Task: estimate the SevenNet-l3i5 (machine-learned potential) result for Co3 Fe1 Mn1 Ni3 (P4mm, #99).
Answer: bulk modulus 131 GPa

Q: What does DFT (PBE) give for zinc silicon nitride (P3m1, #156)?
A: The bulk modulus is 167 GPa.

Q: What does DFT (PBEsol) give for CuTaO3 (R-3c)?
A: The bulk modulus is 238 GPa.

Q: What does PET-MAD-S 1.6 (machine-learned potential) give for ordered W$_{0.5}$Mo$_{0.5}$S$_3$ (P4mm, #99) (remark: doubtful: it relaxed to a cell whose proportions differ from the given one's by over 8%)?
A: The bulk modulus is 44 GPa.